{"compound": "AcHO2", "space_group": "P2_1", "system": "(100) facet, 4.2 Å thick", "method": "MS2", "electron affinity (EA) [eV]": 1.36}